Relaxed structures from a DFT study of cyclo[CH2CH2CH2CH2CH2] adsorbed on Co/Si-terminated CoSi2(110)

They can include metastable forms and reference structures, such as a clean host or a free molecule. Learned potentials proposed many of the starting structures, and made any amorphous part.

A slab (C5Co30H10Si60), relaxed in rev-vdW-DF2 with the first 54 atoms held:
105
Lattice="11.3475 0 0 -3.7825 10.6985 0 0 0 25" pbc="T T F"
Co 0 0 6
Si 6.935 0.446 6
Si 9.456 1.337 6
Co 5.043 1.783 6
Si 0.63 2.229 6
Si 3.152 3.12 6
Co -1.261 3.566 6
Si 5.674 4.012 6
Si 8.195 4.904 6
Co 3.783 5.349 6
Si -0.63 5.795 6
Si 1.891 6.687 6
Co -2.522 7.132 6
Si 4.413 7.578 6
Si 6.935 8.47 6
Co 2.522 8.915 6
Si -1.891 9.361 6
Si 0.63 10.253 6
Si 1.261 0.446 7.891
Co 8.195 0.892 7.891
Si 3.783 1.337 7.891
Si 6.304 2.229 7.891
Co 1.891 2.675 7.891
Si 8.826 3.12 7.891
Si 0 4.012 7.891
Co 6.935 4.458 7.891
Si 2.522 4.904 7.891
Si 5.043 5.795 7.891
Co 0.63 6.241 7.891
Si 7.565 6.687 7.891
Si -1.261 7.578 7.891
Co 5.674 8.024 7.891
Si 1.261 8.47 7.891
Si 3.782 9.361 7.891
Co -0.63 9.807 7.891
Si 6.304 10.253 7.891
Co 0 0 9.783
Si 6.935 0.446 9.783
Si 9.456 1.337 9.783
Co 5.043 1.783 9.783
Si 0.63 2.229 9.783
Si 3.152 3.12 9.783
Co -1.261 3.566 9.783
Si 5.674 4.012 9.783
Si 8.195 4.904 9.783
Co 3.783 5.349 9.783
Si -0.63 5.795 9.783
Si 1.891 6.687 9.783
Co -2.522 7.132 9.783
Si 4.413 7.578 9.783
Si 6.935 8.47 9.783
Co 2.522 8.915 9.783
Si -1.891 9.361 9.783
Si 0.63 10.253 9.783
Co 8.194 0.887 11.607
Co 6.934 4.457 11.614
Co 5.669 8.025 11.609
Si 1.247 0.44 11.691
Si 3.798 1.344 11.692
Si 6.303 2.228 11.695
Co 1.891 2.676 11.685
Si 8.826 3.116 11.692
Si -0.014 4.011 11.69
Si 2.538 4.908 11.693
Si 5.04 5.796 11.696
Co 0.634 6.245 11.676
Si 7.563 6.689 11.693
Si -1.274 7.574 11.691
Si 1.284 8.476 11.707
Si 3.772 9.358 11.716
Co -0.627 9.806 11.678
Si 6.303 10.251 11.695
Si 0.559 2.204 13.496
Si 3.222 3.14 13.501
Si -0.691 5.773 13.503
Si 1.946 6.693 13.5
Si -1.957 9.344 13.5
Si 0.682 10.281 13.489
Si 7.008 0.486 13.561
Si 9.389 1.312 13.57
Co 5.068 1.787 13.572
Co 10.064 3.559 13.561
Si 5.735 4.035 13.559
Si 8.136 4.883 13.559
Co 3.804 5.359 13.572
Co 8.805 7.127 13.562
Si 4.491 7.595 13.562
Si 6.867 8.442 13.57
Co 2.538 8.923 13.608
Co 7.542 10.688 13.564
H 2.515 8.957 15.577
H 0.108 7.724 15.973
H -0.431 9.962 16.366
H 5.479 0.339 16.507
C 2.531 9.011 16.709
H 2.22 6.827 16.758
C 0.367 8.016 17.006
H 3.589 9.133 16.982
C 1.861 7.748 17.244
C 0.189 9.546 17.178
C 1.618 10.152 17.159
H -0.284 7.433 17.673
H -0.328 9.79 18.117
H 1.916 10.476 18.169
H 2.074 7.656 18.323

A slab (C5Co30H10Si60), relaxed in rev-vdW-DF2 with the first 54 atoms held:
105
Lattice="11.3475 0 0 -3.7825 10.6985 0 0 0 25" pbc="T T F"
Co 0 0 6
Si 6.935 0.446 6
Si 9.456 1.337 6
Co 5.043 1.783 6
Si 0.63 2.229 6
Si 3.152 3.12 6
Co -1.261 3.566 6
Si 5.674 4.012 6
Si 8.195 4.904 6
Co 3.783 5.349 6
Si -0.63 5.795 6
Si 1.891 6.687 6
Co -2.522 7.132 6
Si 4.413 7.578 6
Si 6.935 8.47 6
Co 2.522 8.915 6
Si -1.891 9.361 6
Si 0.63 10.253 6
Si 1.261 0.446 7.891
Co 8.195 0.892 7.891
Si 3.783 1.337 7.891
Si 6.304 2.229 7.891
Co 1.891 2.675 7.891
Si 8.826 3.12 7.891
Si 0 4.012 7.891
Co 6.935 4.458 7.891
Si 2.522 4.904 7.891
Si 5.043 5.795 7.891
Co 0.63 6.241 7.891
Si 7.565 6.687 7.891
Si -1.261 7.578 7.891
Co 5.674 8.024 7.891
Si 1.261 8.47 7.891
Si 3.782 9.361 7.891
Co -0.63 9.807 7.891
Si 6.304 10.253 7.891
Co 0 0 9.783
Si 6.935 0.446 9.783
Si 9.456 1.337 9.783
Co 5.043 1.783 9.783
Si 0.63 2.229 9.783
Si 3.152 3.12 9.783
Co -1.261 3.566 9.783
Si 5.674 4.012 9.783
Si 8.195 4.904 9.783
Co 3.783 5.349 9.783
Si -0.63 5.795 9.783
Si 1.891 6.687 9.783
Co -2.522 7.132 9.783
Si 4.413 7.578 9.783
Si 6.935 8.47 9.783
Co 2.522 8.915 9.783
Si -1.891 9.361 9.783
Si 0.63 10.253 9.783
Co 8.193 0.887 11.608
Co 6.934 4.458 11.613
Co 5.669 8.026 11.608
Si 1.248 0.439 11.691
Si 3.799 1.342 11.693
Si 6.302 2.227 11.696
Co 1.892 2.674 11.685
Si 8.825 3.116 11.692
Si -0.014 4.01 11.69
Si 2.538 4.906 11.691
Si 5.041 5.797 11.695
Co 0.633 6.244 11.68
Si 7.563 6.689 11.693
Si -1.275 7.575 11.691
Si 1.283 8.478 11.707
Si 3.771 9.358 11.716
Co -0.626 9.806 11.675
Si 6.304 10.252 11.696
Si 0.56 2.205 13.496
Si 3.22 3.143 13.501
Si -0.701 5.771 13.498
Si 1.955 6.695 13.488
Si -1.95 9.348 13.503
Si 0.676 10.278 13.5
Si 7.006 0.486 13.562
Si 9.388 1.311 13.571
Co 5.066 1.787 13.572
Co 10.063 3.557 13.56
Si 5.735 4.035 13.558
Si 8.136 4.884 13.56
Co 3.805 5.36 13.572
Co 8.803 7.13 13.562
Si 4.493 7.596 13.563
Si 6.866 8.443 13.57
Co 2.539 8.922 13.607
Co 7.543 10.689 13.564
H 2.531 8.904 15.575
H -0.157 8.432 15.996
H 0.834 6.353 16.332
H 3.175 6.777 16.556
C 2.577 8.891 16.707
H 0.993 10.428 16.734
C 0.254 8.359 17.018
H 3.488 9.447 16.971
C 1.053 7.038 17.169
C 2.551 7.438 17.181
C 1.275 9.487 17.235
H -0.601 8.421 17.706
H 0.781 6.499 18.087
H 2.959 7.386 18.203
H 1.39 9.709 18.31

A slab (C5Co30H10Si60), relaxed in rev-vdW-DF2 with the first 54 atoms held:
105
Lattice="11.3475 0 0 -3.7825 10.6985 0 0 0 25" pbc="T T F"
Co 0 0 6
Si 6.935 0.446 6
Si 9.456 1.337 6
Co 5.043 1.783 6
Si 0.63 2.229 6
Si 3.152 3.12 6
Co -1.261 3.566 6
Si 5.674 4.012 6
Si 8.195 4.904 6
Co 3.783 5.349 6
Si -0.63 5.795 6
Si 1.891 6.687 6
Co -2.522 7.132 6
Si 4.413 7.578 6
Si 6.935 8.47 6
Co 2.522 8.915 6
Si -1.891 9.361 6
Si 0.63 10.253 6
Si 1.261 0.446 7.891
Co 8.195 0.892 7.891
Si 3.783 1.337 7.891
Si 6.304 2.229 7.891
Co 1.891 2.675 7.891
Si 8.826 3.12 7.891
Si 0 4.012 7.891
Co 6.935 4.458 7.891
Si 2.522 4.904 7.891
Si 5.043 5.795 7.891
Co 0.63 6.241 7.891
Si 7.565 6.687 7.891
Si -1.261 7.578 7.891
Co 5.674 8.024 7.891
Si 1.261 8.47 7.891
Si 3.782 9.361 7.891
Co -0.63 9.807 7.891
Si 6.304 10.253 7.891
Co 0 0 9.783
Si 6.935 0.446 9.783
Si 9.456 1.337 9.783
Co 5.043 1.783 9.783
Si 0.63 2.229 9.783
Si 3.152 3.12 9.783
Co -1.261 3.566 9.783
Si 5.674 4.012 9.783
Si 8.195 4.904 9.783
Co 3.783 5.349 9.783
Si -0.63 5.795 9.783
Si 1.891 6.687 9.783
Co -2.522 7.132 9.783
Si 4.413 7.578 9.783
Si 6.935 8.47 9.783
Co 2.522 8.915 9.783
Si -1.891 9.361 9.783
Si 0.63 10.253 9.783
Co 1.89 2.674 11.612
Co 0.626 6.242 11.608
Co -0.633 9.803 11.607
Si 1.259 0.445 11.695
Co 8.196 0.892 11.683
Si 3.782 1.333 11.692
Si 6.29 2.226 11.69
Si 8.843 3.123 11.693
Si -0.003 4.013 11.696
Co 6.938 4.461 11.681
Si 2.519 4.905 11.692
Si 5.03 5.79 11.69
Si 7.587 6.692 11.706
Si -1.27 7.575 11.714
Co 5.678 8.023 11.684
Si 1.259 8.469 11.695
Si 3.768 9.357 11.691
Si 6.319 10.26 11.692
Si 6.867 0.423 13.499
Si 9.521 1.357 13.504
Si 5.604 3.987 13.498
Si 8.259 4.913 13.492
Si 4.338 7.557 13.495
Si 6.997 8.5 13.487
Co 0.023 0.007 13.572
Co 5.021 1.773 13.56
Si 0.694 2.253 13.558
Si 3.091 3.097 13.561
Co -1.239 3.574 13.573
Co 3.759 5.343 13.56
Si -0.549 5.81 13.563
Si 1.822 6.66 13.571
Co -2.501 7.139 13.605
Co 2.496 8.908 13.563
Si -1.818 9.403 13.563
Si 0.56 10.227 13.57
H -2.505 7.145 15.576
H 6.664 5.306 16.117
H 5.96 7.502 16.143
H 7.722 9.05 16.638
H 8.968 4.969 16.704
C -2.47 7.173 16.708
H -1.447 7.487 16.964
C 6.937 5.778 17.078
C 6.484 7.263 17.085
C 8.472 5.799 17.233
C 7.774 8.105 17.202
H 6.45 5.184 17.864
H 5.776 7.483 17.896
H 8.756 5.723 18.296
H 7.973 8.367 18.255

A slab (C5Co30H10Si60), relaxed in rev-vdW-DF2 with the first 54 atoms held:
105
Lattice="11.3475 0 0 -3.7825 10.6985 0 0 0 25" pbc="T T F"
Co 0 0 6
Si 6.935 0.446 6
Si 9.456 1.337 6
Co 5.043 1.783 6
Si 0.63 2.229 6
Si 3.152 3.12 6
Co -1.261 3.566 6
Si 5.674 4.012 6
Si 8.195 4.904 6
Co 3.783 5.349 6
Si -0.63 5.795 6
Si 1.891 6.687 6
Co -2.522 7.132 6
Si 4.413 7.578 6
Si 6.935 8.47 6
Co 2.522 8.915 6
Si -1.891 9.361 6
Si 0.63 10.253 6
Si 1.261 0.446 7.891
Co 8.195 0.892 7.891
Si 3.783 1.337 7.891
Si 6.304 2.229 7.891
Co 1.891 2.675 7.891
Si 8.826 3.12 7.891
Si 0 4.012 7.891
Co 6.935 4.458 7.891
Si 2.522 4.904 7.891
Si 5.043 5.795 7.891
Co 0.63 6.241 7.891
Si 7.565 6.687 7.891
Si -1.261 7.578 7.891
Co 5.674 8.024 7.891
Si 1.261 8.47 7.891
Si 3.782 9.361 7.891
Co -0.63 9.807 7.891
Si 6.304 10.253 7.891
Co 0 0 9.783
Si 6.935 0.446 9.783
Si 9.456 1.337 9.783
Co 5.043 1.783 9.783
Si 0.63 2.229 9.783
Si 3.152 3.12 9.783
Co -1.261 3.566 9.783
Si 5.674 4.012 9.783
Si 8.195 4.904 9.783
Co 3.783 5.349 9.783
Si -0.63 5.795 9.783
Si 1.891 6.687 9.783
Co -2.522 7.132 9.783
Si 4.413 7.578 9.783
Si 6.935 8.47 9.783
Co 2.522 8.915 9.783
Si -1.891 9.361 9.783
Si 0.63 10.253 9.783
Co 8.199 0.893 11.646
Co 1.892 2.668 11.61
Co 0.63 6.24 11.617
Co -0.637 9.81 11.608
Si 1.248 0.443 11.716
Si 3.788 1.336 11.699
Si 6.294 2.214 11.696
Si 8.846 3.118 11.698
Si -0.001 4.007 11.697
Co 6.936 4.454 11.685
Si 2.521 4.897 11.69
Si 5.032 5.791 11.688
Si 7.58 6.684 11.687
Si -1.262 7.581 11.694
Co 5.673 8.03 11.692
Si 1.258 8.474 11.695
Si 3.762 9.37 11.695
Si 6.32 10.274 11.707
Si 6.938 0.45 13.541
Si 9.446 1.339 13.537
Si 5.602 3.984 13.497
Si 8.266 4.924 13.501
Si 4.317 7.55 13.486
Si 7.021 8.492 13.462
Co 0.01 0.017 13.606
Co 5.035 1.761 13.569
Si 0.706 2.268 13.558
Si 3.096 3.085 13.572
Co -1.237 3.555 13.574
Co 3.758 5.336 13.556
Si -0.575 5.804 13.556
Si 1.835 6.676 13.562
Co -2.498 7.141 13.567
Co 2.494 8.931 13.567
Si -1.817 9.386 13.565
Si 0.554 10.227 13.565
H 7.578 10.64 15.597
H 6.056 8.318 16.082
H 8.281 7.708 16.325
H -1.769 9.693 16.615
H 5.406 10.541 16.739
C -3.738 10.675 16.727
H 0.25 1.026 16.985
C 6.427 8.606 17.084
C 7.945 8.304 17.193
C -2.69 9.678 17.221
C 6.285 10.128 17.257
H 5.826 8.039 17.809
H 8.183 7.71 18.087
H -2.399 9.943 18.251
H 6.19 10.388 18.326

A slab (C5Co30H10Si60), relaxed in rev-vdW-DF2 with the first 54 atoms held:
105
Lattice="11.3475 0 0 -3.7825 10.6985 0 0 0 25" pbc="T T F"
Co 0 0 6
Si 6.935 0.446 6
Si 9.456 1.337 6
Co 5.043 1.783 6
Si 0.63 2.229 6
Si 3.152 3.12 6
Co -1.261 3.566 6
Si 5.674 4.012 6
Si 8.195 4.904 6
Co 3.783 5.349 6
Si -0.63 5.795 6
Si 1.891 6.687 6
Co -2.522 7.132 6
Si 4.413 7.578 6
Si 6.935 8.47 6
Co 2.522 8.915 6
Si -1.891 9.361 6
Si 0.63 10.253 6
Si 1.261 0.446 7.891
Co 8.195 0.892 7.891
Si 3.783 1.337 7.891
Si 6.304 2.229 7.891
Co 1.891 2.675 7.891
Si 8.826 3.12 7.891
Si 0 4.012 7.891
Co 6.935 4.458 7.891
Si 2.522 4.904 7.891
Si 5.043 5.795 7.891
Co 0.63 6.241 7.891
Si 7.565 6.687 7.891
Si -1.261 7.578 7.891
Co 5.674 8.024 7.891
Si 1.261 8.47 7.891
Si 3.782 9.361 7.891
Co -0.63 9.807 7.891
Si 6.304 10.253 7.891
Co 0 0 9.783
Si 6.935 0.446 9.783
Si 9.456 1.337 9.783
Co 5.043 1.783 9.783
Si 0.63 2.229 9.783
Si 3.152 3.12 9.783
Co -1.261 3.566 9.783
Si 5.674 4.012 9.783
Si 8.195 4.904 9.783
Co 3.783 5.349 9.783
Si -0.63 5.795 9.783
Si 1.891 6.687 9.783
Co -2.522 7.132 9.783
Si 4.413 7.578 9.783
Si 6.935 8.47 9.783
Co 2.522 8.915 9.783
Si -1.891 9.361 9.783
Si 0.63 10.253 9.783
Co 1.89 2.674 11.612
Co 0.626 6.242 11.607
Co -0.633 9.803 11.606
Si 1.26 0.444 11.696
Co 8.196 0.892 11.684
Si 3.782 1.333 11.692
Si 6.291 2.226 11.69
Si 8.843 3.122 11.692
Si -0.002 4.013 11.695
Co 6.938 4.461 11.683
Si 2.519 4.904 11.692
Si 5.03 5.791 11.69
Si 7.587 6.693 11.706
Si -1.27 7.575 11.715
Co 5.678 8.024 11.682
Si 1.259 8.469 11.695
Si 3.768 9.357 11.691
Si 6.32 10.26 11.692
Si 6.867 0.422 13.499
Si 9.522 1.357 13.503
Si 5.6 3.986 13.496
Si 8.263 4.913 13.489
Si 4.341 7.558 13.497
Si 6.994 8.499 13.489
Co 0.024 0.006 13.573
Co 5.02 1.772 13.56
Si 0.694 2.252 13.558
Si 3.09 3.097 13.562
Co -1.238 3.574 13.573
Co 3.758 5.344 13.561
Si -0.549 5.81 13.563
Si 1.821 6.66 13.571
Co -2.501 7.139 13.605
Co 2.497 8.907 13.564
Si -1.817 9.403 13.563
Si 0.56 10.226 13.57
H -2.507 7.139 15.575
H 6.65 5.347 16.088
H 5.942 7.542 16.172
H 7.741 9.053 16.637
H 8.943 4.958 16.701
C -2.471 7.164 16.707
H -1.444 7.463 16.964
C 6.92 5.792 17.062
C 6.484 7.282 17.099
C 8.453 5.793 17.227
C 7.786 8.109 17.204
H 6.419 5.185 17.83
H 5.797 7.497 17.929
H 8.729 5.713 18.293
H 7.994 8.373 18.255
